Q: What does SevenNet-l3i5 (machine-learned potential) give for Au1 In4 Pt1 [R-3m]?
A: The shear modulus (Hill average) is 13.34 GPa, the Young's modulus (Hill average) is 37.62 GPa, the elastic constant C11 is 91.35 GPa, the elastic constant C12 is 62.87 GPa, the elastic constant C13 is 59.84 GPa and the elastic constant C33 is 82.36 GPa.

Task: estimate the PET-OMat-S (machine-learned potential) result for K2NiF4-type strontium orthotitanate (pressure: 4 GPa).
Answer: shear modulus (Hill average) 82.23 GPa, Young's modulus (Hill average) 207.4 GPa, elastic constant C11 267.0 GPa, elastic constant C12 74.88 GPa, elastic constant C13 89.63 GPa and elastic constant C33 258.9 GPa